Computed values

| Crystal | Case | Functional | Remark | Result |
|---|---|---|---|---|
| amorphous SiO<sub>2</sub> with 4.1 OH per 100 Å² of surface | reaction O-[C6H15Si]* + MoCl5 → O-MoCl4* + [C6H15Si]Cl at a full inhibitor layer of butyl(dimethylamino)dimethylsilane (bound by SiMe2(nBu)(NMe2) + H* → SiC6H15* + C2H7N; 2.1 per nm²), 1.45 nm² cell, gas at 10 Pa | transition-state theory on HSE06-D3(BJ)//r2SCAN+rVV10 | not checked against measurements; an unconfirmed saddle; one patch of a glass that a learned potential made; the separated products may be too high; the slab has a lower form; with estimated vibrations | common logarithm of the net per-site reaction rate in s⁻¹ at 250 °C, competition from other reactions ignored -17.6; common logarithm of the net per-site reaction rate in s⁻¹ at 400 °C, competition from other reactions ignored -13.8; common logarithm of the net per-site reaction rate in s⁻¹ at 550 °C, competition from other reactions ignored -11.4 |
| amorphous Si3N4 with 4.3 NH2 and 4.3 NH per nm² | reaction N-H* + HfCl4 → N-HfCl3* + HCl at a full inhibitor layer of CF3COOH (bound by CF3COOH + NH2* → C2O2F3* + NH3; 3.4 per nm²), less one molecule per cell,, 1.16 nm² cell, gas at 10 Pa | transition-state theory on HSE06-D3(BJ)//r2SCAN+rVV10 | not checked against measurements; its edge-sharing tetrahedra may be unusually reactive; one patch of a glass that a learned potential made; the slab has a lower form; with estimated vibrations | common logarithm of the net per-site reaction rate in s⁻¹ at 150 °C, competition from other reactions ignored 0.7; common logarithm of the net per-site reaction rate in s⁻¹ at 250 °C, competition from other reactions ignored 0.3; common logarithm of the net per-site reaction rate in s⁻¹ at 350 °C, competition from other reactions ignored 0.1 |